DFT results

When a Mg dopant on a Zr site adjacent to a Cl dopant on an O site in monoclinic zirconium dioxide (charge -2, spin 1/2, on the O site with 3 Zr at a mean 2.09 Å, about C1 symmetry, nucleus: Zr with 7 O at 2.05 to 2.29 Å, 3.29 Å from the atom with the most spin) is calculated with HSE06 hybrid DFT (remark: hardly checked against measurements for such a metal; much of the isotropic part may be the PAW potential's error; the isotropic part is numerically unsure by about 3 MHz; the orbital term is left out, and may be large; the isotropic part lacks core polarization), the zirconium-91 principal hyperfine coupling (smallest in magnitude) is 4.70 MHz, the zirconium-91 principal hyperfine coupling (intermediate in magnitude) is 7.08 MHz and the ⁹¹Zr hyperfine interaction tensor eigenvalue of greatest magnitude is 8.86 MHz. We ran HSE06 hybrid DFT on H in an interstitial position adjacent to a W dopant on a Hf site in HZO (Pc) (polar orthorhombic phase, Hf and Zr in alternate (001) planes, charge -2, spin 1/2, about C1 symmetry, nucleus: Zr with 7 O at 2.05 to 2.22 Å, 3.44 Å from the atom with the most spin) (remark: hardly checked against measurements for such a metal; the isotropic part is numerically unsure by about 3 MHz; the isotropic part lacks core polarization) and found that its zirconium-91 principal hyperfine coupling (smallest in magnitude) is -9.17 MHz, its zirconium-91 principal hyperfine coupling (intermediate in magnitude) is -10.2 MHz and its ⁹¹Zr hyperfine interaction tensor eigenvalue of greatest magnitude is -11.3 MHz.